DFT results

With HSE06 on r2SCAN geometries, we obtain for an H atom (neighbours Zn at 1.76 Å (which has 4 O); nearest O at 2.49 and 2.56 Å) with the most spin in its sphere at interstitial H (charge 0; as H on metal; nearest metals Zn at 1.8 Å, In at 2.7 Å, In at 3.0 Å, Zn at 3.4 Å and Zn at 3.5 Å) in amorphous InGaZnO4 of low density (5.24 g/cm³) (remark: a learned potential made the glass; this form is never the stable one in HSE06) a Fermi contact term of the ¹H hyperfine interaction of 1150 MHz, a ¹H hyperfine coupling tensor principal component (smallest in magnitude) of 1147 MHz, a principal hyperfine parameter A$_{ii}$ of ¹H (second largest in magnitude) of 1150 MHz and a principal hyperfine parameter A$_{ii}$ of ¹H (largest in magnitude) of 1153 MHz.